Compound & System & Method & Remark & Result \\
\hline
hydrogen-covered Si$_{0.5}$Ge$_{0.5}$ (001) surface with 2×1 periodicity, apart from the reaction site, with in-plane lattice constrained to silicon (ε = −2.0%) & reaction Cl* + H* → HCl(g) (recombinative desorption) at neighbouring atoms of two dimers in one row (Si-Cl and Ge-H), periodic surface cell, 2.36 nm² & r²SCAN+rVV10 & a state with two lone dangling bonds may have a lower, spin-polarized form; one random arrangement of the alloy & zero-point correction to the reaction energy (to the separated products) -0.07 eV \\
otherwise hydrogen-covered (000$\bar{1}$) face of 4H-SiC with bilayer steps & reaction SiH2Cl2(g) → SiHCl2* + H* (dissociative adsorption) at two neighbouring atoms of a step's edge (bare Si and bare Si), periodic surface cell, 2.62 nm² & r²SCAN+rVV10 & a structure isn't fully relaxed; its electronic state is in doubt & zero-point correction to the reaction energy (from the separated reactants to the product) 0.06 eV \\
Si(100)(2×1)-H, one H atop each dimer atom & etch step (*Si)2SiF2 + F2(g) → (*Si)SiF3 + *SiF (F2 breaking the Si-Si back bond; once the site has reacted with 1 HF), 1.18 nm^2 surface supercell & r²SCAN+rVV10 & - & zero-point correction to the reaction energy (from the separated reactants to the product) 0.08 eV \\
(110)-oriented rutile TiO$_2$ with a bare surface & etch step HF(g) → F (on 1 Ti) + H (on 1 O) (HF splitting its H-F bond, starting over Ti and O), 1.15 nm^2 surface supercell & r²SCAN+rVV10 & sensitive to the slab's thickness & zero-point correction to the reaction energy (from the separated reactants to the product) 0.09 eV \\
uncovered β-Si$_3$N$_4$(0001) & reaction Hf(NMe2)3* → Hf(NMe2)2* + NMe2* (further dissociation; following Hf(NMe2)4 → Hf(NMe2)3* + NMe2*; the grafted Hf is bonded to one N of the surface), periodic surface cell, 1.50 nm² & r²SCAN+rVV10 & other bonds change too; the initial surface has a lower form & zero-point correction to the reaction energy 0.01 eV \\
clean Ta(110) & etch step CCl4(g) → CCl (on 4 Ta) + 3 Cl (each on 3 Ta) (CCl4 breaking its C-Cl bond), 1.23 nm^2 surface supercell & r²SCAN+rVV10 & - & zero-point correction to the reaction energy (from the separated reactants to the product) -0.02 eV \\
clean Si(001)-2×1 & reaction N (adatom) + Si (top layer) → N (top layer) + Si (adatom) (an adatom's exchange into the top layer), 2.36 nm² cell & r²SCAN+rVV10 & a bare dimer is flat rather than buckled in some state & zero-point correction to the reaction energy -0.03 eV \\
amorphous SiO$_2$ surface with an OH density of 4.1 nm⁻² & reaction O-H* + SiMe2(NMe2)2 → O-SiMe2(NMe2)* + HNMe2 (first ligand exchange), periodic surface cell, 1.45 nm² & r²SCAN+rVV10 & one patch of a glass that a learned potential made; other bonds change too & zero-point correction to the reaction energy (from the separated reactants to the separated products) 0.05 eV \\
clean Rh(111) & reaction GeH4 → GeH3* + H* (dissociative adsorption), periodic surface cell, 0.99 nm² & r²SCAN+rVV10 & other bonds change too; r2SCAN+rVV10's magnetism here may be an artefact & zero-point correction to the reaction energy (from the separated reactants to the product) -0.10 eV \\
a-HfSiO$_4$ & reaction Hf-O + HCl → Hf-Cl + H-O of one molecule with one Hf-O bond, one typical site with d(Hf–O) = 2.11 Å, CN(attacked Hf) = 6 O, CN(leaving O) = 1 Si + 2 Hf, angles at O = 92° and 135° to this bond & r²SCAN+rVV10 & a learned potential made the glass; other bonds change too; the attacked bond doesn't fully break & zero-point correction to the reaction energy (from the free gas and the empty glass) 0.16 eV \\
clean (100) surface of MgO & ligand transfer O* + SOCl2 → O-SOCl* + Cl*, which hands Cl to a top Mg atom (originally bonded to 5 O), 1.41 nm^2 surface supercell & r²SCAN+rVV10 & the ligand ends on another atom & zero-point correction to the reaction energy (from the separated reactants to the product) 0.05 eV \\
Ru(0001) + 6.0 Cl nm⁻² (terrace) & etch step *RuO3 + *Cl → RuO3Cl(g) (the Ru is an adatom, and takes Cl from the terrace), 1.01 nm^2 surface supercell & r²SCAN+rVV10 & the open-shell product is less sure & zero-point correction to the reaction energy (to the separated products) -0.04 eV \\
amorphous Ta3N5 & reaction Ta-N + HF → Ta-F + H-N of one molecule with one Ta-N bond, at one 2.07 Å bond picked as typical, with the attacked Ta bonded to 5 N, and the leaving N to 3 Ta at angles of 103° and 121° to the bond & r²SCAN+rVV10 & a learned potential made the glass; other bonds change too; the molecule splits at another bond first; the attacked bond doesn't fully break & zero-point correction to the reaction energy (from the free gas and the empty glass) 0.09 eV \\
GaF3(01-12) at its fivefold site & ligand transfer F* + Al(CH3)3 → CH3* + AlF(CH3)2, which hands CH3 to a top Ga atom (originally bonded to 5 F), 2.01 nm² cell & r²SCAN+rVV10 & - & zero-point correction to the reaction energy (from the separated reactants to the separated products) 0.04 eV \\
W(110) + 8.0 F nm⁻² (terrace) & etch step *WOF + *F → WOF2(g) (the W is an adatom, and takes F from the terrace), 1.13 nm^2 surface supercell & r²SCAN+rVV10 & a structure isn't fully relaxed; its electronic state is in doubt; other bonds change too; the open-shell product is less sure & zero-point correction to the reaction energy (to the separated products) -0.03 eV \\
a-Al$_2$SiO$_5$ & reaction Si-O + HF → Si-F + H-O of one molecule with one Si-O bond, for one 1.64 Å bond taken as typical, with O (linking 1 Si and 1 Al at 129°) displaced from the attacked Si (4-fold coordinated by O) & r²SCAN+rVV10 & a learned potential made the glass; the molecule splits at another bond first & zero-point correction to the reaction energy (from the free gas and the empty glass) 0.14 eV \\
dimerized Ge(100)-(2×1) with one terminal Ge-H bond per dimer atom & etch step (*Ge)GeF3 + HF(g) → *GeH + GeF4(g) (HF breaking the last Ge-Ge back bond; once the site has reacted with 2 HF), supercell cross-section 1.28 nm² & r²SCAN+rVV10 & may include the relief of strain in an etched pit & zero-point correction to the reaction energy (from the separated reactants to the separated products) 0.00 eV \\
MgF$_2$ (110) & ligand transfer F* + BCl3 → Cl* + BFCl2, which hands Cl to a top Mg atom (originally bonded to 5 F), 1.58 nm^2 surface supercell & r²SCAN+rVV10 & the ligand ends on another atom & zero-point correction to the reaction energy (from the separated reactants to the separated products) 0.01 eV \\
a-CaMgSi$_2$O$_6$ & reaction Ca-O + H2O → Ca-OH + H-O of one molecule with one Ca-O bond, at one 2.56 Å bond picked as typical, with the attacked Ca bonded to 7 O, and the leaving O to 1 Si, 1 Mg and 2 Ca at angles of 92°, 93° and 96° to the bond & r²SCAN+rVV10 & a learned potential made the glass; other bonds change too; the molecule falls apart with no barrier & zero-point correction to the reaction energy (from the free gas and the empty glass) 0.13 eV \\
clean Nb(110) & etch step HCl(g) → Cl (on 3 Nb) + H (on 3 Nb) (HCl breaking its H-Cl bond), 1.23 nm^2 surface supercell & r²SCAN+rVV10 & - & zero-point correction to the reaction energy (from the separated reactants to the product) 0.04 eV \\
a-Al$_2$O$_3$ & reaction Al-O + HF → Al-F + H-O of one molecule with one Al-O bond, for one 1.91 Å Al–O linkage taken as typical, its attacked Al having 5 bonds to O and its outgoing O bridging 4 Al at 91°, 92° and 156° to the linkage & r²SCAN+rVV10 & a learned potential made the glass; the molecule splits at another bond first; the attacked bond doesn't fully break & zero-point correction to the reaction energy (from the free gas and the empty glass) 0.10 eV \\
amorphous Si$_{44}$O$_{66}$ cell representing SiOₓ at x = 1.5 & reaction Si-Si + NH3 → Si-NH2 + H-Si of one molecule with one Si-Si bond, at one 2.34 Å bond picked as typical, with the attacked Si bonded to 2 O and 2 Si, and the leaving Si to 4 Si at angles of 96°, 97° and 104° to the bond & r²SCAN+rVV10 & the glass is a bond-switching model & zero-point correction to the reaction energy (from the free gas and the empty glass) 0.03 eV \\
bixbyite Y$_2$O$_3$(111) ALD starting surface with 3.1 bridging hydroxyls (OH) per nm² & reaction OH* + EtSH → SEt* + H2O (surface group's replacement), periodic surface cell, 1.94 nm² & r²SCAN+rVV10 & the product isn't quite the equation's & zero-point correction to the reaction energy (from the separated reactants to the separated products) 0.01 eV \\
amorphous HfO2 with 6.7 F per nm² & etch step *HfF4 + HF(g) → *HfF4-F + H (on 1 O) (HF splitting its H-F bond), at a site where one Hf atom starts bonded to O at 1.96, O at 2.03, O at 2.03, F at 2.16, F at 2.18, F at 2.25, F at 2.43 Å, 1.19 nm² cell & r²SCAN+rVV10 & one patch of a glass that a learned potential made; one site of one small amorphous model; other bonds change too; the product isn't quite the equation's; the surface is metastable, as it has a lower form & zero-point correction to the reaction energy (from the separated reactants to the product) 0.12 eV \\